Calculations on a C atom (in C2H5; bonded to 2 H and C, and to Si of the surface) of reacted AlEt3 (split into C4H10Al (on O) and C2H5 (on Si)) on dehydrated amorphous SiO<sub>2</sub> with strained, exposed Si sites and 1.4 free OH/nm² (coverage 0.69 per nm²) with PBEsol ΔSCF on r2SCAN+rVV10 geometries (remark: not checked against measurements; one small patch, and a learned potential made the glass; the surface is metastable, as it has a lower form; other products may be lower) yield a C 1s chemical shift referenced to C attached to 2 H, C and Al in triethylaluminum (TEA) vapor of 0.86 eV.

Calculations on a C atom (in C7H9Ru; bonded to H, 2 C and Ru; one of 4 alike) of the adsorbed product of the step O-H* + Ru(EtCp)2 → O-Ru(EtCp)* + EtCpH on hydroxylated (-111) surface of monoclinic HfO<sub>2</sub> with 2.3 terminal and 2.3 bridging OH groups per nm² (coverage 0.76 per nm²) with PBEsol ΔSCF on r2SCAN+rVV10 geometries (remark: not checked against measurements; the product may have lower forms) yield a core-level C 1s binding-energy shift (relative to C bonded to H, 2 C and Ru in gaseous Ru(EtCp)2, 1.43, 1.43 and 2.18 Å from its heavy neighbours) of -0.07 eV.